alpha-Al₂O₃, Si-C pair (SiAl–CO), C1-symmetric defect with net charge +1 by r2SCAN -> mean distance from Si to 3 O neighbours (for the defect's Si) 1.787 Å, bond length C-Si (at the defect) 1.825 Å, net spin moment 2 μB
added nitrogen atom in amorphous Ru₇₀Ta₃₀, mean across supercells, equilibrium occupancy θ = 0.5 at the most stable site, ideal N₂ gas by PBEsol on rescaled r²SCAN geometries (remark: not checked against measurements; the glass itself settled at a site, which makes this unsure; a most stable site has a host atom moved to another place, and a lower one may have been missed; a learned potential made the glass) -> log10 of the gas pressure in bar (25 °C) -34.4, log10 of the gas pressure in bar (100 °C) -25.7, log10 of the gas pressure in bar (400 °C) -10.3
elementary step Rh(hfac)(CO)₂* → Rh(CF₃C(O)CC(CF₃)O)(CO)₂* + H* on O-precovered Rh(111) (7.6 O/nm²), 1.57 nm² cell, hfac: hexafluoroacetylacetonate by optB88-vdW//rev-vdW-DF2 (remark: the same calculation in rev-vdW-DF2 missed its lab check on clean surfaces' barriers; the layer rearranges into a higher form than its reference, and a lower one may exist; the layer has a lower arrangement that the search missed; the barrier may be too high, as the path starts above the reactants' lowest state; the surface itself rearranges; the search may have missed a lower arrangement of the layer) -> activation barrier from the adsorbed reactant 2.58 eV
reaction of PtF₆ with N₂H₄ to form Pt(NH₂NH)F₅ and HF in the gas phase by ωB97M-V//ωB97X-D3(BJ) (remark: this method missed its lab check on transition metals' reaction enthalpies; a species has a lower, rearranged form; strong spin-orbit coupling is left out) -> reaction enthalpy at 298 K -349.9 kJ/mol, Gibbs energy of reaction at 100 °C and 1 bar -355.7 kJ/mol, Gibbs energy of reaction at 200 °C and 1 bar -357.3 kJ/mol, Gibbs energy of reaction at 300 °C and 1 bar -359.3 kJ/mol, Gibbs energy of reaction at 400 °C and 1 bar -361.3 kJ/mol
initially bare tetragonal SrTiO3(001), SrO-ended, after replacing 9.9 O per nm² by S, 1.21 nm² supercell by RPBE//r²SCAN+rVV10 (remark: the slab may be too thin; this coverage is unstable against its neighbours, or a lower structure was missed) -> shift of the vacuum level from the unmodified surface (against the potential deep in the slab) 3.16 eV
hydroxylated m-ZrO₂(001), OH_br density = 7.5 nm⁻² (br = bridging), reaction O-H* + Ta(NMe2)5 → O-Ta(NMe2)4* + HNMe2 (first ligand exchange), 1.07 nm² supercell by r²SCAN+rVV10 (remark: crowded by its periodic images) -> Bader charge of the reacting H atom at the transition state 0.59 e, Bader charge of the reacting Ta atom at the transition state 2.72 e, Bader charge of the reacting N atom at the transition state -1.22 e
Si(111) with adsorbed H covering the rest of the surface, gain peak (mostly the antisymmetric deformation of BH3 bonded to Si) in the infrared difference spectrum (after less before, reacting groups only, field normal to the surface, 20 cm-1 line width) of the step B2H6(g) → BH3* + BH3(g) (at two neighbouring top atoms (bare Si and bare Si)), 1.2 nm² surface cell by r²SCAN+rVV10 (remark: the product may have lower forms) -> harmonic wavenumber 1053 cm-1
reaction Co(tmeda)Cl2(g) + 2 HCOOH(g) → Co(s) + CH3N(CH3)CHCHN(CH3)CH3(g) + 2 CO2(g) + 2 H2(g) + 2 HCl(g), tmeda: tetramethylethylenediamine by rev-vdW-DF2 (remark: this method missed its lab check, putting depositions too far uphill) -> electronic reaction energy 1.68 eV, reaction free energy with each gas at 1 bar (200 °C) -1.42 eV, reaction free energy with each gas at 1 bar (300 °C) -1.93 eV, reaction free energy with each gas at 1 bar (400 °C) -2.44 eV
amorphous multicomponent oxide with In, Ga and Zn cations in a mole ratio of 1:3:6, O atom (neighbours Ga at 1.84 Å (which has 3 O), Zn at 1.94 Å (4 O), In at 2.08 Å (5 O); 2.92 Å from the defect) at an O vacancy holding one H (charge 0; as H on metal; the missing O was bonded to 2 Ga and 1 Zn; nearest metals Ga at 1.7 Å, Zn at 2.0 Å, Ga at 2.3 Å, Zn at 3.2 Å and Ga at 3.3 Å) by HSE06 on r²SCAN geometries (remark: a learned potential made the glass; this form is never the stable one in HSE06) -> net s spin on the atom (in its PAW sphere) 0.004 electrons, net p spin on the atom (in its PAW sphere) 0.083 electrons
chromium at the coincidence interface joining Ru(0001) to β-Si₃N₄(0001), interfacial solute density of one atom per 1.58 nm², 25:3 surface cells in coincidence at 30°, Si₃N₄ side strained by 2.6% and 2.6% by r2SCAN (remark: not checked against measurements; an idealized interface, with no sites tried inside the Si3N4; the fracture surfaces are metastable; includes a transfer of charge that parted faces wouldn't have) -> free-surface segregation energy from a substitutional site in bulk Ru (negative if bound) (solute on the Si3N4 fracture surface) -0.40 eV
GaN(0001) surface with 3/4 ML NH₂ and 1/4 ML NH₃ atop the surface Ga atoms, etch step *Ga + *NH2 + HF(g) + HF(g) → *Ga-F + HF(g) + NH3(g) (HF turning NH2 into NH3, with a second HF as the proton's relay), 1.05 nm² supercell by RPBE//r²SCAN+rVV10 (remark: not checked against measurements; a barrierless path may exist; a higher saddle may lie on the way; the polar slab has an unscreened field; the saddle covers only a later part of the step; the saddle covers only part of the step) -> reverse barrier (from the adsorbed products) 0.04 eV
[Mo(OH)₄(H₂O)₂](aq) + C₆H₈O₇ ⇌ [Mo(C₆H₆O₇)(OH)₂(H₂O)](aq) + 3 H₂O, ligand, in any protonation state: citrate by PBE0-D3(BJ)/SMD//B3LYP-D4 with 12 explicit outer waters (remark: not checked against measurements, and ωB97M-V/SMD's mean absolute error on binding constants is 2.5 log units) -> log10 of the equilibrium constant at 25 °C 11.7
2×1-reconstructed 3C-SiC(001) surface, otherwise fully H-terminated, reaction H(g) + CH3* → CH2* + H2(g) (abstraction by a radical) at a surface Si atom, co-adsorbed H on an adjacent Si, slab supercell with 1.52 nm² surface area per side by HSE06-D3(BJ)//r²SCAN+rVV10 (remark: not checked against measurements) -> reaction energy (from the separated reactants to the separated products) -0.18 eV, reaction energy (from the separated reactants to the adsorbed products, before desorption) -0.25 eV, desorption energy of the gaseous product 0.06 eV
rocksalt-structured ZnO with substitutional Si (2.08% of cation sites) and charge-compensating cation vacancies (2.08% of cation sites), fully relaxed, single Zn₄₆SiO₄₈ SQS by r²SCAN+rVV10 -> mean Bader charge of Zn 1.34 e, mean Bader charge of Si 3.29 e, mean Bader charge of O -1.35 e
C (Fd-3m), O on C's site next to a vacancy of C, charge +1, spin 1/2, about Cs symmetry, nucleus: C with 3 C at 1.49 to 1.51 Å, 2.66 Å from the atom with the most spin by r²SCAN on HSE06 geometries (remark: may be spin-contaminated) -> net spin on the atom (in its Voronoi cell) -0.419 electrons
zinc-blende ZnS, diffusion of interstitial Cl, path: the lowest for long-range travel, charge -1 by r2SCAN (remark: not checked against measurements) -> lowest principal value of the saddle's elastic dipole less the ground state's orientation average (positive if it expands the crystal) -11.0 eV, middle principal value of the saddle's elastic dipole less the ground state's orientation average (positive if it expands the crystal) -6.4 eV, highest principal value of the saddle's elastic dipole less the ground state's orientation average (positive if it expands the crystal) 9.2 eV
the reaction Hf(CH3O)(MeCp)(CH3)* → Hf(MeCp)(CH3)* + CH3O* on Hf/N-terminated HfN(100) by harmonic transition-state theory on r²SCAN+rVV10//rev-vdW-DF2 (remark: the same calculation in rev-vdW-DF2 missed its lab check on barriers) -> log10 of the forward rate constant in s⁻¹ (200 °C) 0.9, log10 of the forward rate constant in s⁻¹ (300 °C) 3.0, log10 of the forward rate constant in s⁻¹ (400 °C) 4.4, log10 of the backward rate constant in s⁻¹ (300 °C, per site at unit coverages) 5.0
orthorhombic TiSi₂ (#63), free-standing 4.96 nm thick (010) film, 36-atomic-layer slab, both surfaces Si-terminated, unrelaxed spacing of 1.99 Å to the subsurface Ti layer, T = 300 K, transport along [100] by RPBE on rescaled r²SCAN geometries (remark: not checked against measurements) -> ballistic conductance per width 23.7 G₀/nm, ballistic conductance per cross-sectional area 0.367 ×10¹⁵ S/m², ratio to the bulk's ballistic conductance per area 1.03, ratio to the bulk's conductivity (at the same constant relaxation time) 0.951
interstitial F in amorphous In-Ga-Zn oxide (In:Ga:Zn = 2:3:1), mean over sites by DD-PBE0 + transition-state theory with r²SCAN prefactors (remark: a learned potential made the glass; not checked against measurements; a lower hop is often missed; one hop doesn't show how mobile it is) -> log10 of the lowest-barrier hop's rate per second (charge -1, F moves to another place, at 100 °C) -2.0, log10 of the lowest-barrier hop's rate per second (charge -1, F moves to another place, at 250 °C) 2.2, log10 of the lowest-barrier hop's rate per second (charge -1, F moves to another place, at 400 °C) 4.6
conversion of Si(OH)₂(NH₂)₂ and H₂O₂ to NH₃ and Si(OH)₂(NH₂)(OOH) in an aqueous medium, in pure water, 1 M undissociated molecules, continuum solvation only by r²SCAN-D4/SMD//B3LYP-D4 (remark: checked against only a few measurements) -> Gibbs energy of reaction at 25 °C -33.1 kJ/mol
orthorhombic Si₂CN₄ (#41), interstitial W (Wᵢ), W chemical potential of -1.76 eV relative to its elemental reference by r²SCAN with HSE06 band edges (remark: a lower state may be missing; the host itself is unstable; the chemical potentials are unsure; the defect may not keep this charge in a larger cell; an unsure finite-size correction; not checked against measurements) -> formation energy with Fermi level at valence band top (charge +4) 1.96 eV
gas-phase dissociative electron attachment e⁻ + MoOCl(NEtMe) → MoCl(NEtMe) + O⁻ by CCSD(T)//ωB97X-D3(BJ) (remark: not checked against measurements; some of this molecule's thresholds have a large triples correction; a ground state's spin is unsure) -> thermochemical threshold energy at 0 K 5.24 eV
amorphous In-Zn oxide (In:Zn = 1:5), In atom (bonded to 5 O; to 6 O without the defect; 2.50 Å from the defect) at an O vacancy holding one H (charge +1; as H on metal; the missing O was bonded to 2 In and 1 Zn; nearest metals Zn at 2.0 Å, In at 2.1 Å, In at 2.5 Å, Zn at 2.8 Å and Zn at 3.2 Å) by HSE06 on r²SCAN geometries (remark: such values missed their lab check, which had only other elements; a learned potential made the glass) -> quadrupole coupling C_Q of ¹¹⁵In 222 MHz
(111) facet of Y₂O₃ in the bixbyite structure, hydroxylated to 3.1 bridging OH per nm², Cl atom (in Cl3Ti; bonded to Ti) of the adsorbed product of the step O-H* + TiCl4 → O-TiCl3* + HCl, surface coverage 0.52 nm⁻² by r²SCAN ΔSCF on r²SCAN+rVV10 geometries (remark: not checked against measurements; the product may have lower forms) -> core-level Cl 2p3/2 binding-energy shift (relative to Cl bonded to Ti in gaseous TiCl4) -4.08 eV, initial-state part of the Cl 2p3/2 shift (relative to Cl bonded to Ti in gaseous TiCl4) -3.26 eV, final-state (screening) part of the Cl 2p3/2 shift (relative to Cl bonded to Ti in gaseous TiCl4) -0.82 eV
amorphous multicomponent oxide with In, Ga and Zn cations in a mole ratio of 1:1:4, Zn atom (bonded to 4 O; 3.83 Å from the defect) at an O vacancy holding one H (charge +1; as H on metal; the missing O was bonded to 2 In and 2 Zn; nearest metals In at 1.9 Å, Zn at 2.0 Å, Zn at 2.2 Å, In at 3.0 Å and Ga at 3.0 Å) by HSE06 on r²SCAN geometries (remark: such values missed their lab check; a learned potential made the glass) -> quadrupole coupling C_Q of ⁶⁷Zn 21.9 MHz
bare amorphous InGaZnO₄, recoil ejection of Ga from the surface, 14.85 eV Ga recoil perpendicular to and away from the surface, site 1.28 Å below the outermost atom, 4 Ga–O surface bonds, cell area 1.16 nm², 0 K, one run by r²SCAN molecular dynamics (remark: a learned potential made the glass) -> rise of the Ga (at 77.22 fs) 3.56 Å, rise of the Ga (at 94.13 fs) 4.08 Å, rise of the Ga (at 109.13 fs) 4.50 Å, rise of the Ga (at 130.13 fs) 5.02 Å
ZnSe (F-43m) with As on 6.25% of the Se sites (1.4×10²¹ cm⁻³), periodic array of neutral dopants, at the undoped r2SCAN lattice, no spin-orbit coupling by HSE06 on r²SCAN geometries (remark: this method missed its lab check) -> calculated change in the band gap (undoped host with as many holes in jellium) 0.000 eV, rise of the absorption edge (undoped host with as many holes in jellium) 0.448 eV, optical effective mass (undoped host with as many holes in jellium) 0.691 m_e, unscreened plasma energy (undoped host with as many holes in jellium) 1.66 eV
amorphous multicomponent oxide with In, Ga and Zn cations in a mole ratio of 1:1:2, O atom (of those within 4 Å) whose 1s level changes most at an O vacancy (charge +2) by HSE06 on r²SCAN geometries (remark: such values missed their lab check; a learned potential made the glass; some sites aren't minima in HSE06; most sites include a lasting rearrangement of the glass) -> size of the quadrupole coupling C_Q of ¹⁷O (mean over the 3 sites where it's bonded to 2 In and 2 Zn) 2.56 MHz, size of the quadrupole coupling C_Q of ¹⁷O (mean over the 3 sites where it's bonded to 1 In, 1 Ga and 1 Zn) 5.49 MHz
an O vacancy near the interface of amorphous La2O3 on amorphous SiO2, 5.9 Å into the amorphous SiO2 from interface 1, total charge 0, reaction: Si-Si + H2O → Si-OH + H-Si by HISS (remark: one path at one site in one model; not checked against measurements) -> energy of the initial state relative to the neutral site alone and H2O in the gas -0.31 eV, energy of the transition state relative to the neutral site alone and H2O in the gas 1.00 eV, energy of the final state relative to the neutral site alone and H2O in the gas -1.50 eV
hydroxylated rutile SnO2(110), with 4.7 terminal OH and 4.7 bridging OH per nm², ordered monolayer of the silanetriol C12H28O3Si (O-H* + R-Si(OH)3 → O-Si(OH)2R* + H2O, R = dodecyl), coverage 4.66 molecules nm⁻², 2 per surface cell by rev-vdW-DF2 (remark: sensitive to the slab's thickness; the silanes aren't cross-linked; includes a rearrangement of the surface) -> number of gauche bonds in the tails 0 per cell, mean number of bonds to the surface 1 per molecule, mean bond length from the molecule's Si to the surface's O 1.71 Å
a-Ga₂O₃, Ga atom (bonded to 5 O; 3.51 Å from the defect) at interstitial H (charge +1; as a hydroxyl; nearest metals Ga at 2.4 Å, Ga at 2.5 Å, Ga at 2.7 Å, Ga at 3.0 Å and Ga at 3.5 Å) by r2SCAN (remark: such values missed their lab check; a learned potential made the glass; includes a lasting rearrangement of the glass) -> quadrupole coupling C_Q of ⁷¹Ga 21.5 MHz, field-gradient asymmetry η 0.73
the reaction SiI3OCH3* → SiI2OCH3* + I* on Si-terminated NbSi2(10-12) by rev-vdW-DF2 (remark: not checked against measurements) -> reaction energy (each species adsorbed separately) -1.74 eV